ordered BaZr₀.₅Hf₀.₅O₃ [P4/mmm] (starting from the P4mm structure) was studied in PBE, where its density equals 7.082 g/cm³, its mean distance to the nearest neighbour equals 2.278 Å, its lattice constant a equals 5.966 Å, its lattice constant c equals 4.218 Å and its shortest distance from Zr to another atom equals 2.109 Å.